r²SCAN gives C on Si's site next to vanadium (V, which isn't a vacancy) on Si's site in 4H-SiC (P63mc) (4H polytype, charge -1, C1 symmetry, local vibrational mode: the highest of 5 found about its light atoms, mostly of atoms other than the defect's C, in a phonon gap) (remark: its lab check passed, but had no case like this; the defect has a further local mode, which wasn't calculated) a harmonic isotope shift ν(¹³C) − ν(¹²C) for substitution of the defect C atom of -0.4 cm⁻¹.
r²SCAN gives the tantalum-hydrogen pair (Ta_Hf–H_i) in m-HfO2 (charge -1, C1 symmetry, local vibrational mode: the 3rd highest of 3) a harmonic wavenumber shift Δν for ¹⁸O-for-¹⁶O substitution at a neighboring oxygen atom of -5.1 cm⁻¹.